Calculated properties

Compound; Symmetry; Case; Theory; Remark; Result; measured
B2 TiCu; Pm3̄m, cubic; -; GGA-PBE; -; "average Fermi velocity 2.997 10⁵ m/s; maximum site-projected spin moment 0.614 μB; E − E(C2/m) -94.21 meV per atom"; -
orthorhombic intermetallic Nb₂CuAl; Pmmm, orthorhombic; (001) plane strained biaxially by +1%, remaining dimensions unchanged; GGA-PBEsol; doubtful; average Fermi velocity 3.501 10⁵ m/s; -
ω-Ta; P6/mmm; -; GGA-PBE; -; average Fermi velocity 4.416 10⁵ m/s; -
hexagonal tantalum(IV) carbide (TaC); P6₃/mmc, hexagonal; -; DFT-LDA; doubtful; average Fermi velocity 6.091 10⁵ m/s; -
hcp lanthanum metal; P6₃/mmc, hexagonal; -; GGA-PBE; doubtful; average Fermi velocity 3.325 10⁵ m/s; -
D022 vanadium trialuminide; -; -; GGA-PBE; -; "average Fermi velocity 2.124 10⁵ m/s; isotropic shear modulus μ (Hill approximation) 99.38 GPa; Young's modulus E in the Hill approximation 234.0 GPa; elastic modulus C11 226.4 GPa; elastic modulus C12 93.95 GPa; elastic modulus C13 46.70 GPa"; -
cubic intermetallic Mo₃Ni; Pm3̄m, cubic; same cell size and shape as Fe₃Ni; PW91; -; "average Fermi velocity 7.842 10⁵ m/s; maximum site-projected spin moment 0.000 μB"; -
trigonal intermetallic PbSnBi₂; P3m1, trigonal; (0001) plane strained biaxially by +1.5%, remaining dimensions unchanged; MS2; doubtful; average Fermi velocity 5.676 10⁵ m/s; -
trigonal As1 Bi1 Ga1 In1; P3m1, trigonal; same cell size and shape as InGaAsSb; GGA-PBE; -; average Fermi velocity 3.365 10⁵ m/s; -
PtCoO₂ delafossite; -; +3% [0001] uniaxial strain, lateral dimensions fixed; GGA-PBEsol; -; "average Fermi velocity 5.443 10⁵ m/s; strain energy per atom 16.53 meV per atom; σ (uniaxial, tension positive) 17.79 GPa"; -
hexagonal gold silver antimonide (Au₂AgSb); P6̄m2, hexagonal; -; GGA-PBEsol; doubtful; average Fermi velocity 8.365 10⁵ m/s; -
CsCl-type SnSb; Pm-3m; -; SCAN; doubtful; average Fermi velocity 12.69 10⁵ m/s; -
3C-metallic silver; -; -; GGA-PBE; -; "average Fermi velocity 13.90 10⁵ m/s; isotropic shear modulus μ (Hill approximation) 27.87 GPa; Young's modulus E in the Hill approximation 75.88 GPa; elastic modulus C11 111.3 GPa; elastic modulus C12 81.26 GPa; elastic modulus C44 42.07 GPa"; shear modulus = 30.3 GPa (293 K, isotropic aggregate), Young's modulus = 79 GPa (fcc), C11 = 124 GPa (A1, single crystal, 298 K, adiabatic), C12 = 93.4 GPa (single crystal, 293 K), C44 = 46 GPa (single crystal, 300 K)
cubic molybdenum telluride (Mo₃Te); Fm3̄m, cubic; -; GGA-PBE; doubtful; average Fermi velocity 2.764 10⁵ m/s; -
Ni; Im-3m; -; GGA-PBE; -; "average Fermi velocity 2.668 10⁵ m/s; degree of spin polarisation around E_F -64.67 %; maximum site-projected spin moment 0.541 μB; energy relative to fcc 91.91 meV per atom"; Ni (fcc, Fm-3m): ordered moment = 0.6 μB (for Ni, 0 K, neutron diffraction)
hexagonal hafnium titanium nitride (HfTiN₂); P6̄m2, hexagonal; -; revPBE; doubtful; average Fermi velocity 3.994 10⁵ m/s; -
tetragonal cadmium tin telluride (CdSnTe₂); P4mm, tetragonal; -; rev-vdW-DF2; doubtful; average Fermi velocity 4.518 10⁵ m/s; -
monoclinic intermetallic Ga₂HgSn; Cm, monoclinic; same cell size and shape as HgPb₂Sn; GGA-PBEsol; doubtful; average Fermi velocity 6.363 10⁵ m/s; -
CsCl-type HfCo; -; -; WC; not the ground state; average Fermi velocity 3.648 10⁵ m/s; -
NiCu; Pm-3m; -; DFT-LDA; -; "average Fermi velocity 2.063 10⁵ m/s; maximum site-projected spin moment 0.000 μB"; -
rhombohedral C1 Si1 V2; R3̄m, rhombohedral; under biaxial strain of +0.75% in the (0001) plane; GGA-PBEsol; -; "average Fermi velocity 2.896 10⁵ m/s; strain energy per atom 1.170 meV per atom; average in-plane stress (σ_xx + σ_yy)/2 (tensile > 0) 2.239 GPa"; -
HfZrN2; P-6m2; +2.25% biaxial strain in the (10-10) plane, other dimensions held; r²SCAN; doubtful; average Fermi velocity 4.655 10⁵ m/s; -
cubic gallium telluride (Ga₃Te); Fm3̄m, cubic; -; GGA-PBE; doubtful; average Fermi velocity 8.985 10⁵ m/s; -
4H-gold; P6₃/mmc, hexagonal; -; PW91; -; average Fermi velocity 13.06 10⁵ m/s; -
tetragonal cadmium tin sulfide (CdSnS₂); P4mm, tetragonal; -; DFT-LDA; -; average Fermi velocity 3.933 10⁵ m/s; -
AlAu; R-3m; -; GGA-PBE; doubtful; average Fermi velocity 11.08 10⁵ m/s; -
orthorhombic intermetallic CoAgCu; Imm2, orthorhombic; external pressure of 1.5 GPa; GGA-PBEsol; -; "average Fermi velocity 2.239 10⁵ m/s; degree of spin polarisation around E_F -76.25 %; maximum site-projected spin moment 1.565 μB"; -
L12 LaPb₃; Pm3̄m, cubic; (001) plane strained biaxially by +2%, remaining dimensions unchanged; DFT-LDA; doubtful; average Fermi velocity 5.091 10⁵ m/s; -
tetragonal intermetallic TiTaRu₂; P4/mmm, tetragonal; (001) plane strained biaxially by +1%, remaining dimensions unchanged; GGA-PBE; -; average Fermi velocity 2.990 10⁵ m/s; -
NiCu2; I4/mmm; -; r²SCAN; -; average Fermi velocity 5.048 10⁵ m/s; -
LaY; P3m1; +2.25% shear strain between [1-100] and [11-20]; GGA-PBE; doubtful; average Fermi velocity 2.234 10⁵ m/s; -
rock-salt columbium carbide; -; -; GGA-PBE; doubtful; average Fermi velocity 8.185 10⁵ m/s; -